Q: What does r2SCAN meta-GGA give for B substituting for Si at the coincidence interface of Si-terminated CoSi2(111) with N-terminated wurtzite AlN(000-1) (substituting for Si 0.8 Å from the interface plane, one solute atom per 1.10 nm², matched at 9:13 surface cells, rotated by 13.9°, AlN strained by 0.7% and 0.7%) (remark: not checked against measurements; an idealized interface, with no sites tried inside the AlN)?
A: The impurity segregation energy with respect to a substitutional lattice site in bulk CoSi2 (negative if bound) is -1.06 eV.

Task: estimate the DFT (PBEsol) result for Mg substituting for Si at the coincidence interface of Si-terminated CoSi2(111) with Ta-terminated WC-type TaN(0001) (one solute atom per 0.86 nm², matched at 7:12 surface cells, rotated by 10.9°, TaN strained by -2.2% and -2.2%) (remark: not checked against measurements; an idealized interface, with no sites tried inside the TaN).
Answer: segregation energy at the most stable site, relative to a substitutional site in bulk CoSi2 (negative = favorable segregation) -0.82 eV

Q: What does RPBE give for Cu substituting for Si at the Σ3 (112)[1-10] symmetric tilt boundary in fluorite CoSi2 (area per solute atom of 1.04 nm²) (remark: not checked against measurements)?
A: The segregation energy at the most stable site, relative to a substitutional site in bulk CoSi2 (negative = favorable segregation) is -1.06 eV.

Q: What does r2SCAN meta-GGA give for B substituting for Si at the coincidence interface of Si-terminated CoSi2(111) with Ti(0001) (substituting on the most compressed Si site, one solute atom per 0.86 nm², matched at 7:12 surface cells, rotated by 10.9°, Ti strained by -2.2% and -2.2%) (remark: not checked against measurements; an idealized interface, with no sites tried inside the Ti; the partner has distorted; may depend strongly on the coverage; the host has moments that may be an artifact; the interface was relaxed in a higher electronic state)?
A: The impurity segregation energy with respect to a substitutional lattice site in bulk CoSi2 (negative if bound) is -1.25 eV.